Simulation summary

| Crystal | Symmetry | Functional | Remark | Result |
|---|---|---|---|---|
| C13H11N3O2 | #2 | r2SCAN+rVV10 | - | heat of formation -0.15 eV atom⁻¹ |
| HfTiNbZn | #99 | r²SCAN | metallic, and in good metals electrons carry most of the heat | κ_e at 300 K (Wiedemann–Franz, PBEsol) 18 W/mK; bulk/shear modulus ratio 3.75; longitudinal sound velocity 4.09 km/s; speed of sound (transverse waves) 1.81 km/s; average sound velocity 2.05 km/s; T_Debye 233 K; theoretical minimum κ_L 0.63 W/mK |